Q: What does r²SCAN give for hexagonal Zr6NiGa2 (P-62m, #189)?
A: The intermediate-to-maximum principal plasma frequency ratio is 0.41, the solar absorptance α_s (flat surface) is 42 %, the visible light transmittance of a film 10 nm thick is 23 %, the Q_LSP (−ε′/ε″) at 633 nm is 0.00, the reflectance (633 nm) is 56 % and the reflectance difference between polarizations at 633 nm is 9 points.

Task: estimate the r²SCAN result for CrB-type ScSi (Cmcm).
Answer: intermediate-to-maximum principal plasma frequency ratio 0.50, solar absorptance α_s (flat surface) 50 %, visible light transmittance of a film 10 nm thick 32 %, Q_LSP (−ε′/ε″) at 633 nm 0.00, reflectance (633 nm) 41 % and reflectance difference between polarizations at 633 nm 7 points

Q: What does r²SCAN give for orthorhombic Nb2B3 (Cmcm, #63)?
A: The intermediate-to-maximum principal plasma frequency ratio is 0.89, the solar absorptance α_s (flat surface) is 36 %, the visible light transmittance of a film 200 nm thick is 0.00 %, the Q_LSP (−ε′/ε″) at 555 nm is 0.05, the reflectance (555 nm) is 54 % and the reflectance difference between polarizations at 555 nm is 3 points.

Task: estimate the r²SCAN result for trigonal BiPt2Te3 (P-3m1, #164).
Answer: intermediate-to-maximum principal plasma frequency ratio 1, solar absorptance α_s (flat surface) 38 %, visible light transmittance of a film 10 nm thick 23 %, Q_LSP (−ε′/ε″) at 633 nm 0.12, reflectance (633 nm) 56 % and reflectance difference between polarizations at 633 nm 1 points

Task: estimate the r²SCAN result for perovskite NdNiO3 (Pnma, #62).
Answer: intermediate-to-maximum principal plasma frequency ratio 0.99, solar absorptance α_s (flat surface) 70 %, visible light transmittance of a film 200 nm thick 0.00 %, Q_LSP (−ε′/ε″) at 555 nm 0.00, reflectance (555 nm) 26 % and reflectance difference between polarizations at 555 nm 1 points

Q: What does r²SCAN give for Y3CBi (Cmmm)?
A: The intermediate-to-maximum principal plasma frequency ratio is 0.92, the solar absorptance α_s (flat surface) is 57 %, the Q_LSP (−ε′/ε″) at 1550 nm is 0.02, the reflectance (1550 nm) is 57 % and the reflectance difference between polarizations at 1550 nm is 2 points.

Task: estimate the r²SCAN result for orthorhombic CaPdIn (Pnma, #62).
Answer: intermediate-to-maximum principal plasma frequency ratio 0.77, solar absorptance α_s (flat surface) 36 %, visible light transmittance of a film 10 nm thick 34 %, Q_LSP (−ε′/ε″) at 633 nm 0.58, reflectance (633 nm) 60 % and reflectance difference between polarizations at 633 nm 18 points

Q: What does r²SCAN give for Ba3Al3Si2 (P63/mmc)?
A: The intermediate-to-maximum principal plasma frequency ratio is 1, the solar absorptance α_s (flat surface) is 51 %, the visible light transmittance of a film 10 nm thick is 23 %, the Q_LSP (−ε′/ε″) at 800 nm is 0.00, the reflectance (800 nm) is 49 % and the reflectance difference between polarizations at 800 nm is 4 points.

Task: estimate the r²SCAN result for orthorhombic La4SnTe3 (Cmmm, #65).
Answer: intermediate-to-maximum principal plasma frequency ratio 0.99, solar absorptance α_s (flat surface) 63 %, visible light transmittance of a film 10 nm thick 49 %, Q_LSP (−ε′/ε″) at 633 nm 0.00, reflectance (633 nm) 33 % and reflectance difference between polarizations at 633 nm 2 points

Q: What does r²SCAN give for tetragonal La4Sn2O (I4/mmm, #139)?
A: The intermediate-to-maximum principal plasma frequency ratio is 1, the solar absorptance α_s (flat surface) is 54 %, the visible light transmittance of a film 10 nm thick is 35 %, the Q_LSP (−ε′/ε″) at 633 nm is 0.00, the reflectance (633 nm) is 41 % and the reflectance difference between polarizations at 633 nm is 5 points.

Q: What does r²SCAN give for orthorhombic La4CO3 (Cmmm, #65)?
A: The intermediate-to-maximum principal plasma frequency ratio is 0.97, the solar absorptance α_s (flat surface) is 51 %, the visible light transmittance of a film 200 nm thick is 0.00 %, the Q_LSP (−ε′/ε″) at 555 nm is 0.00, the reflectance (555 nm) is 25 % and the reflectance difference between polarizations at 555 nm is 7 points.

Q: What does r²SCAN give for orthorhombic Ti4Mn3Rh (Pmmm, #47)?
A: The intermediate-to-maximum principal plasma frequency ratio is 0.94, the solar absorptance α_s (flat surface) is 42 %, the visible light transmittance of a film 10 nm thick is 21 %, the Q_LSP (−ε′/ε″) at 633 nm is 0.00, the reflectance (633 nm) is 53 % and the reflectance difference between polarizations at 633 nm is 2 points.

Q: What does r²SCAN give for tetragonal LaOsGe3 (I4mm, #107)?
A: The intermediate-to-maximum principal plasma frequency ratio is 0.71, the solar absorptance α_s (flat surface) is 47 %, the visible light transmittance of a film 10 nm thick is 20 %, the Q_LSP (−ε′/ε″) at 633 nm is 0.00, the reflectance (633 nm) is 56 % and the reflectance difference between polarizations at 633 nm is 14 points.

Task: estimate the r2SCAN+rVV10 result for In2Sb2Se5 (P-3m1).
Answer: intermediate-to-maximum principal plasma frequency ratio 1, solar absorptance α_s (flat surface) 49 %, visible light transmittance of a film 10 nm thick 24 %, Q_LSP (−ε′/ε″) at 1550 nm 0.00, reflectance (1550 nm) 45 % and reflectance difference between polarizations at 1550 nm 7 points

Task: estimate the r²SCAN result for monoclinic Na2ZnIn3 (Cm, #8).
Answer: intermediate-to-maximum principal plasma frequency ratio 0.95, solar absorptance α_s (flat surface) 38 %, visible light transmittance of a film 200 nm thick 0.00 %, Q_LSP (−ε′/ε″) at 555 nm 0.18, reflectance (555 nm) 59 % and reflectance difference between polarizations at 555 nm 18 points

Task: estimate the r²SCAN result for tetragonal DyMn2Si2 (I4/mmm, #139).
Answer: intermediate-to-maximum principal plasma frequency ratio 0.88, solar absorptance α_s (flat surface) 48 %, visible light transmittance of a film 10 nm thick 28 %, Q_LSP (−ε′/ε″) at 633 nm 0.00, reflectance (633 nm) 49 % and reflectance difference between polarizations at 633 nm 0 points

Q: What does r²SCAN give for trigonal Fe2Co3Si (P-3m1, #164)?
A: The intermediate-to-maximum principal plasma frequency ratio is 1, the solar absorptance α_s (flat surface) is 43 %, the visible light transmittance of a film 10 nm thick is 22 %, the Q_LSP (−ε′/ε″) at 633 nm is 0.04, the reflectance (633 nm) is 60 % and the reflectance difference between polarizations at 633 nm is 1 points.

Task: estimate the r²SCAN result for orthorhombic Nb3MoSe2S6 (Imm2, #44).
Answer: intermediate-to-maximum principal plasma frequency ratio 0.86, solar absorptance α_s (flat surface) 66 %, visible light transmittance of a film 10 nm thick 47 %, Q_LSP (−ε′/ε″) at 633 nm 0.00, reflectance (633 nm) 31 % and reflectance difference between polarizations at 633 nm 11 points

Task: estimate the r2SCAN+rVV10 result for tetragonal ScMg2Sn (P4/mmm, #123).
Answer: intermediate-to-maximum principal plasma frequency ratio 1, solar absorptance α_s (flat surface) 45 %, visible light transmittance of a film 200 nm thick 0.00 %, Q_LSP (−ε′/ε″) at 555 nm 0.00, reflectance (555 nm) 52 % and reflectance difference between polarizations at 555 nm 4 points

Q: What does r²SCAN give for orthorhombic Ni5Zn2Sb (Cmmm, #65)?
A: The intermediate-to-maximum principal plasma frequency ratio is 0.91, the solar absorptance α_s (flat surface) is 38 %, the visible light transmittance of a film 10 nm thick is 33 %, the Q_LSP (−ε′/ε″) at 633 nm is 0.55, the reflectance (633 nm) is 62 % and the reflectance difference between polarizations at 633 nm is 12 points.

Task: estimate the r²SCAN result for tetragonal ThRhSi3 (I4mm, #107).
Answer: intermediate-to-maximum principal plasma frequency ratio 1, solar absorptance α_s (flat surface) 45 %, visible light transmittance of a film 200 nm thick 0.00 %, Q_LSP (−ε′/ε″) at 555 nm 0.00, reflectance (555 nm) 55 % and reflectance difference between polarizations at 555 nm 0 points

Q: What does r2SCAN+rVV10 give for tetragonal YNi2Ge2 (I4/mmm, #139)?
A: The intermediate-to-maximum principal plasma frequency ratio is 0.77, the solar absorptance α_s (flat surface) is 44 %, the visible light transmittance of a film 10 nm thick is 40 %, the Q_LSP (−ε′/ε″) at 633 nm is 0.00, the reflectance (633 nm) is 40 % and the reflectance difference between polarizations at 633 nm is 14 points.

Q: What does r2SCAN+rVV10 give for rhombohedral Ru5Rh4 (R-3m, #166)?
A: The intermediate-to-maximum principal plasma frequency ratio is 1, the solar absorptance α_s (flat surface) is 22 %, the visible light transmittance of a film 10 nm thick is 7 %, the Q_LSP (−ε′/ε″) at 1550 nm is 0.96, the reflectance (1550 nm) is 88 % and the reflectance difference between polarizations at 1550 nm is 1 points.

Q: What does r²SCAN give for rhombohedral ZrNb3C4 (R-3m, #166)?
A: The intermediate-to-maximum principal plasma frequency ratio is 1, the solar absorptance α_s (flat surface) is 43 %, the visible light transmittance of a film 200 nm thick is 0.00 %, the Q_LSP (−ε′/ε″) at 555 nm is 0.00, the reflectance (555 nm) is 34 % and the reflectance difference between polarizations at 555 nm is 5 points.

Q: What does r²SCAN give for tetragonal Hg2Cd (I4/mmm, #139)?
A: The intermediate-to-maximum principal plasma frequency ratio is 0.85, the solar absorptance α_s (flat surface) is 21 %, the visible light transmittance of a film 10 nm thick is 29 %, the Q_LSP (−ε′/ε″) at 633 nm is 1.57, the reflectance (633 nm) is 78 % and the reflectance difference between polarizations at 633 nm is 22 points.

Task: estimate the r²SCAN result for rhombohedral Pt2Cu3 (R-3m, #166).
Answer: intermediate-to-maximum principal plasma frequency ratio 1, solar absorptance α_s (flat surface) 27 %, visible light transmittance of a film 10 nm thick 27 %, Q_LSP (−ε′/ε″) at 633 nm 0.96, reflectance (633 nm) 72 % and reflectance difference between polarizations at 633 nm 0 points

Q: What does r²SCAN give for Na2ZnGe (Cmcm) (remark: only rough, in a semimetal)?
A: The intermediate-to-maximum principal plasma frequency ratio is 0.74.

Q: What does r²SCAN give for tetragonal Mn2Fe3Ge (I4_1/amd, #141)?
A: The intermediate-to-maximum principal plasma frequency ratio is 1, the solar absorptance α_s (flat surface) is 41 %, the visible light transmittance of a film 200 nm thick is 0.00 %, the Q_LSP (−ε′/ε″) at 555 nm is 0.19, the reflectance (555 nm) is 55 % and the reflectance difference between polarizations at 555 nm is 0 points.

Task: estimate the r²SCAN result for tetragonal Mn5GeB2 (I4/mcm, #140).
Answer: intermediate-to-maximum principal plasma frequency ratio 0.90, solar absorptance α_s (flat surface) 45 %, visible light transmittance of a film 10 nm thick 23 %, Q_LSP (−ε′/ε″) at 633 nm 0.00, reflectance (633 nm) 55 % and reflectance difference between polarizations at 633 nm 4 points

Task: estimate the r²SCAN result for orthorhombic Co2N (Pnnm, #58) (remark: only rough, in a semimetal).
Answer: intermediate-to-maximum principal plasma frequency ratio 0.86

Task: estimate the r²SCAN result for Er4SiTe3 (Cmmm).
Answer: intermediate-to-maximum principal plasma frequency ratio 0.87, solar absorptance α_s (flat surface) 61 %, visible light transmittance of a film 10 nm thick 47 %, Q_LSP (−ε′/ε″) at 300 nm 0.00, reflectance (300 nm) 32 % and reflectance difference between polarizations at 300 nm 2 points

Task: estimate the r²SCAN result for hexagonal TmTa2B6 (P6/mmm, #191).
Answer: intermediate-to-maximum principal plasma frequency ratio 1, solar absorptance α_s (flat surface) 39 %, visible light transmittance of a film 200 nm thick 0.00 %, Q_LSP (−ε′/ε″) at 555 nm 0.00, reflectance (555 nm) 48 % and reflectance difference between polarizations at 555 nm 4 points